Computed values

When YbH₄P₂ (I4₁/amd) is calculated with PBEsol (remark: 4f levels left out), the directional harmonic mean hole mass ⟨1/m_h*⟩⁻¹ is 0.564 mₑ.
We ran TM on ScGeNO₂ (I2₁2₁2₁) (lattice parameters set to ScHfNO₂ values) and found that its directional harmonic mean hole mass ⟨1/m_h*⟩⁻¹ is 1.315 mₑ.
We ran r2SCAN on RbKPb₂Sb₂ (P3m1) and found that its directional harmonic mean hole mass ⟨1/m_h*⟩⁻¹ is 0.328 mₑ.
We ran revTPSS on GaAlSb2 (R3m) and found that its directional harmonic mean hole mass ⟨1/m_h*⟩⁻¹ is 0.101 mₑ.
When Ag3TlZrS4 (P-43m) is calculated with BEEF-vdW, the directional harmonic mean hole mass ⟨1/m_h*⟩⁻¹ is 0.906 mₑ, the arithmetic mean of the Voigt and Reuss shear moduli is 5.24 GPa, the Hill-averaged Young's modulus is 14.81 GPa, the elastic constant C11 is 46.80 GPa and the elastic constant C12 is 19.00 GPa.
When 2H-WTe₂ (P6₃/mmc) (at p = 4 GPa) is calculated with LDA, the directional harmonic mean hole mass ⟨1/m_h*⟩⁻¹ is 1.225 mₑ and the median photon energy of the optical transitions is 3.306 eV.
When SnMg₂S₃ (P3m1) is calculated with PBEsol, the directional harmonic mean hole mass ⟨1/m_h*⟩⁻¹ is 1.057 mₑ.
When KBaP (F-43m) (+2.4% (110) biaxial strain, out-of-plane dimension fixed) is calculated with LDA (remark: doubtful), the directional harmonic mean hole mass ⟨1/m_h*⟩⁻¹ is 1.166 mₑ.
We ran LDA on KLaTi₂O₆ (Amm2) (remark: doubtful) and found that its directional harmonic mean hole mass ⟨1/m_h*⟩⁻¹ is 1.137 mₑ.
We ran v2-sregTM on WAlO₄ (C2/m) (remark: doubtful) and found that its directional harmonic mean hole mass ⟨1/m_h*⟩⁻¹ is 5.345 mₑ.
We ran rev-vdW-DF2 on InAlSe₃ (Cmc2₁) and found that its directional harmonic mean hole mass ⟨1/m_h*⟩⁻¹ is 0.631 mₑ.
We ran TM on K₂O (P4₂/mnm) (remark: doubtful) and found that its directional harmonic mean hole mass ⟨1/m_h*⟩⁻¹ is 4.067 mₑ.
When CB4Cl6O (R3m) (+3% shear strain between [11-20] and [0001]) is calculated with r2SCAN+D3(BJ) (remark: doubtful: the result may have an error that comes from the set-up or the analysis), the directional harmonic mean hole mass ⟨1/m_h*⟩⁻¹ is 6.860 mₑ.
We ran vdW-DF3-opt1 on Li₃AuI₄ (Amm2) (lattice parameters set to Li₃AgI₄ values) and found that its directional harmonic mean hole mass ⟨1/m_h*⟩⁻¹ is 0.677 mₑ.
We ran r2SCAN on Mg₂Cd₅STe₆ (Cm) ([010] axis strained by +2%, remaining dimensions unchanged) and found that its directional harmonic mean hole mass ⟨1/m_h*⟩⁻¹ is 0.483 mₑ, its strain energy is 2.303 meV atom⁻¹ and its uniaxial stress (tension positive) is 1.248 GPa.
We ran HSE06 on LiLa2FeO6 (R-3) (remark: not the ground state) and found that its directional harmonic mean hole mass ⟨1/m_h*⟩⁻¹ is 1.561 mₑ and its maximum spin magnetic moment on a single atom is 2.712 μ_B.
We ran r2SCAN on Cs₃Au₂I (C2/m) (C2/m configuration) (remark: doubtful) and found that its directional harmonic mean hole mass ⟨1/m_h*⟩⁻¹ is 2.485 mₑ.
We ran PBEsol on CaV₂O₆ (P-31m) and found that its directional harmonic mean hole mass ⟨1/m_h*⟩⁻¹ is 1.421 mₑ.
We ran r2SCAN on LuInPbCl₆ (P312) (remark: doubtful) and found that its directional harmonic mean hole mass ⟨1/m_h*⟩⁻¹ is 1.965 mₑ.
We ran PBEsol on natrochalcite-type RbH₃Cu₂S₂O₁₀ (remark: not the ground state) and found that its directional harmonic mean hole mass ⟨1/m_h*⟩⁻¹ is 3.282 mₑ and its maximum spin magnetic moment on a single atom is 0.649 μ_B.
We ran r2SCAN on C₆H₆BIO₂ (P-1) (remark: doubtful) and found that its directional harmonic mean hole mass ⟨1/m_h*⟩⁻¹ is 4.329 mₑ.
When Cd3Pb4S3Se4 (R3m) is calculated with PBEsol, the directional harmonic mean hole mass ⟨1/m_h*⟩⁻¹ is 0.423 mₑ.
We ran r2SCAN on Sr₂GeO₄ (Fddd) (+1.6% uniaxial strain parallel to [100]) (remark: doubtful) and found that its directional harmonic mean hole mass ⟨1/m_h*⟩⁻¹ is 1.943 mₑ.
We ran WC on Na₅AuCl₄ (C2/m) (remark: doubtful) and found that its directional harmonic mean hole mass ⟨1/m_h*⟩⁻¹ is 0.981 mₑ.